First-principles data

Crystal; Space group; System; Method; Remark; Result
Ga₃PAs₂; P3m1; ordered P3m1 structure with 33% unlike-atom pairs; PET-MAD-S 1.6+D3(BJ) (machine-learned potential); -; volume 22 Å³/atom
In₃GaTe₂Se₂; P3m1; ε_biax = -1.6% in the (0001) plane; PBEsol+D3(BJ); doubtful: the gap is so narrow that the bands may be crossed or inverted; computed smallest direct gap 0.118 eV
Al₂NP; P-6m2; -; optB88-vdW; doubtful: it relaxed to a cell whose proportions differ from the given one's by over 8%; computed band gap 0.6 eV
Li2CoO2F; P-3m1; -; DFT (r2SCAN); -; net moment 0.0 μB/atom